Computed values

clean (001) surface of monoclinic WO3, ordered monolayer of the carboxylic acid C13H26O2 (R-COOH → RCOO* + H*, R = dodecyl, H* on a surface anion) / BEEF-vdW on rev-vdW-DF2 geometries (remark: not checked against measurements; a small difference, which magnifies errors; at one density or more, protons moved, so the layer isn't quite the equation's product) / reaction energy per added molecule (on going from 1.84 to 3.69 per nm², negative if favourable) -1.7 eV
bare Cu(111), inhibitor layer of ethanethiol (bound by EtSH → C2H5S* + ½ H2), 1.48 nm² cell / rev-vdW-DF2//r2SCAN+rVV10 (remark: r2SCAN+rVV10 missed its lab check on layers' densities and losses) / reaction energy per added molecule (from 0 to 0.7 per nm²) -1.10 eV / reaction energy per added molecule (from 0.7 to 1.3 per nm²) -1.10 eV / reaction energy per added molecule (from 1.3 to 2 per nm²) -1.19 eV / reaction energy per added molecule (from 2 to 2.7 per nm²) -1.07 eV / reaction energy per added molecule (from 2.7 to 3.4 per nm²) -1.22 eV / reaction energy per added molecule (from 3.4 to 4 per nm²) -1.13 eV
amorphous SiO2 with 4.1 OH per 100 Å² of surface, inhibitor layer of (tert-butyl)(dimethylamino)dimethylsilane (bound by SiMe2(tBu)(NMe2) + H* → SiC6H15* + C2H7N), surface cell area 1.45 nm² / rev-vdW-DF2//r2SCAN+rVV10 (remark: r2SCAN+rVV10 missed its lab check on layers' densities and losses; one patch of a glass that a learned potential made; the slab has a lower form) / reaction energy per added molecule (from 0 to 0.7 per nm²) -1.12 eV / reaction energy per added molecule (from 0.7 to 1.4 per nm²) -0.93 eV / reaction energy per added molecule (from 1.4 to 2.1 per nm²) -0.61 eV / reaction energy per added molecule (from 2.1 to 2.8 per nm²) 0.12 eV
bare Ru(0001), inhibitor layer of dichlorodimethylsilane (bound by SiMe2Cl2 → SiC2H5Cl2* + ½ H2), 1.57 nm² cell / r2SCAN+rVV10 (remark: this method missed its lab check on layers' densities and losses) / reaction energy per added molecule (from 0 to 0.6 per nm²) -0.85 eV
bare C54-TiSi2(001) slab, inhibitor layer of pyridine (bound by pyridine → C5H4N* + H*), surface cell area 1.57 nm² / optB88-vdW//r2SCAN+rVV10 (remark: r2SCAN+rVV10 missed its lab check on layers' densities and losses; the slab has a lower form) / reaction energy per added molecule (from 0 to 0.6 per nm²) -1.50 eV / reaction energy per added molecule (from 0.6 to 1.3 per nm²) -1.89 eV / reaction energy per added molecule (from 1.3 to 1.9 per nm²) -1.55 eV / reaction energy per added molecule (from 1.9 to 2.6 per nm²) -1.31 eV / reaction energy per added molecule (from 2.6 to 3.2 per nm²) -1.45 eV / reaction energy per added molecule (from 3.2 to 3.8 per nm²) -0.82 eV
clean (0001) facet of α-phase Al2O3, ordered monolayer of the alcohol C8H18O (R-OH → RO* + H*, R = octyl, H* on a surface anion) / BEEF-vdW on rev-vdW-DF2 geometries (remark: not checked against measurements; a small difference, which magnifies errors; at one density or more, protons moved, so the layer isn't quite the equation's product; at one density or more, a surface atom has sunk, which raises the work function, and another form may be as low) / reaction energy per added molecule (on going from 2.56 to 3.41 per nm², negative if favourable) -1.8 eV / reaction energy per added molecule (on going from 3.41 to 5.11 per nm², negative if favourable) -2.3 eV
unmodified TiN (100) surface, ordered monolayer of the thiol C4H10S (R-SH → RS* + ½ H2, R = butyl) / optB88-vdW on rev-vdW-DF2 geometries (remark: not checked against measurements; a small difference, which magnifies errors) / reaction energy per added molecule (on going from 3.20 to 3.74 per nm², negative if favourable) -1.3 eV / reaction energy per added molecule (on going from 3.74 to 4.48 per nm², negative if favourable) -1.7 eV
bare Ag(111) substrate, ordered monolayer of the thiol C4H10S (R-SH → RS* + ½ H2, R = butyl) / r2SCAN+rVV10 on rev-vdW-DF2 geometries (remark: not checked against measurements; without the metal adatoms that real thiolates bind; a small difference, which magnifies errors) / reaction energy per added molecule (on going from 3.97 to 4.63 per nm², negative if favourable) -1.0 eV / reaction energy per added molecule (on going from 4.63 to 5.56 per nm², negative if favourable) -0.8 eV
Cu2O(100) with 5.6 bridging OH per nm² (a model of copper's native oxide), inhibitor layer of ethanol (bound by EtOH + OH* → C2H5O* + H2O), 1.43 nm² cell / rev-vdW-DF2//r2SCAN+rVV10 (remark: r2SCAN+rVV10 missed its lab check on layers' densities and losses) / reaction energy per added molecule (from 0 to 0.7 per nm²) -0.14 eV / reaction energy per added molecule (from 0.7 to 1.4 per nm²) -0.18 eV / reaction energy per added molecule (from 1.4 to 2.1 per nm²) -0.17 eV / reaction energy per added molecule (from 2.1 to 2.8 per nm²) -0.21 eV / reaction energy per added molecule (from 2.8 to 3.5 per nm²) -0.12 eV / reaction energy per added molecule (from 3.5 to 4.2 per nm²) -0.16 eV
bare wurtzite ZnO(10-10), ordered monolayer of the thiol C12H26S (R-SH → RS* + H*, R = dodecyl, H* on a surface anion) / BEEF-vdW on rev-vdW-DF2 geometries (remark: not checked against measurements; a small difference, which magnifies errors) / reaction energy per added molecule (on going from 2.98 to 3.98 per nm², negative if favourable) -2.1 eV / reaction energy per added molecule (on going from 3.98 to 4.47 per nm², negative if favourable) -1.2 eV
amorphous HfO2 with 6.7 OH per 100 Å² of surface, inhibitor layer of (dimethylamino)trimethylsilane (bound by SiMe3(NMe2) + H* → SiC3H9* + C2H7N), surface cell area 1.19 nm² / optB88-vdW//r2SCAN+rVV10 (remark: r2SCAN+rVV10 missed its lab check on layers' densities and losses; one patch of a glass that a learned potential made; sensitive to the site) / reaction energy per added molecule (from 0 to 0.8 per nm²) -1.01 eV / reaction energy per added molecule (from 0.8 to 1.7 per nm²) -1.11 eV / reaction energy per added molecule (from 1.7 to 2.5 per nm²) -0.81 eV / reaction energy per added molecule (from 2.5 to 3.3 per nm²) -0.59 eV
clean molybdenum (110) surface, inhibitor layer of butanal (bound by butanal → C4H7O* + ½ H2), surface cell area 1.54 nm² / RPBE//r2SCAN+rVV10 (remark: r2SCAN+rVV10 missed its lab check on layers' densities and losses) / reaction energy per added molecule (from 4.6 to 5.2 per nm²) 1.03 eV / reaction energy per added molecule (from 5.2 to 5.9 per nm²) 2.10 eV / reaction energy per added molecule (from 5.9 to 6.5 per nm²) 2.38 eV